Simulation summary

Calculations on Sn2Pb2SeTe3 in R3m with DFT (LDA) (remark: doubtful: the gap is so narrow that the bands may be inverted) yield an average electron effective mass of 0.10 m0. With LAK, we obtain for ScSbO3 in R3m an average electron effective mass of 0.61 m0. With DFT (LDA), we obtain for Tl2SrPbBr6 in R3 an average electron effective mass of 0.92 m0. With DFT-PBEsol, we obtain for SrZnW2O8 in I-4 an average electron effective mass of 0.82 m0. Calculations on Li2SiSSe2 in Imm2 with DFT (LDA) yield an average electron effective mass of 0.45 m0. With DFT-r2SCAN, we obtain for Li2InAlSe3S in Cm an average electron effective mass of 0.24 m0. With DFT-PBEsol, we obtain for Rb2GaAlO4 in I-4 an average electron effective mass of 0.37 m0. With r2SCAN+rVV10, we obtain for CdPbBr6 in R-3 an average electron effective mass of 0.25 m0. Calculations on BaAlSnH in P3m1 with PBEsol+D3(BJ) yield an average electron effective mass of 0.47 m0. With DFT (LDA), we obtain for Mg2InNbO6 in R3 an average electron effective mass of 1.17 m0. With r2SCAN+SOC, we obtain for rock-salt cesium fluoride ((001) plane strained biaxially by +1.5%) an average electron effective mass of 0.42 m0. With TASK, we obtain for Li2ThGeS4 in P2/m an average electron effective mass of 0.94 m0. With DFT-r2SCAN, we obtain for BaSrSb2O4Cl2 in Amm2 an average electron effective mass of 0.78 m0. Calculations on MgHg2Zn2S5 in R3m with AM05 yield an average electron effective mass of 0.11 m0. Calculations on Mg2Cd2BeTe5 in R3m with DFT-PBEsol yield an average electron effective mass of 0.12 m0. With DFT-r2SCAN, we obtain for LiAgGa2Se4 in I-4 an average electron effective mass of 0.18 m0. Calculations on RaSnO3 in Pm-3m with DFT-HSE06 yield an average electron effective mass of 0.17 m0. Calculations on Cs3NaAu4 in Pm-3m with DFT-r2SCAN yield an average electron effective mass of 0.33 m0. With TM, we obtain for Al3P2As in P63mc an average electron effective mass of 0.35 m0. With DFT-PBEsol, we obtain for Rb2Sr2AsSb in P4mm an average electron effective mass of 0.21 m0. Calculations on Cs3La3Te2S4 in P1 with vdW-DF (remark: doubtful) yield an average electron effective mass of 0.80 m0. With DFT-HSE06, we obtain for Pb2TiSe2S2 in Fmm2 an average electron effective mass of 0.29 m0. Calculations on NaInS2 in P3m1 with DFT-PBEsol yield an average electron effective mass of 0.20 m0. With vdW-DF-C09, we obtain for ScAlO3 in P21/m an average electron effective mass of 2.87 m0.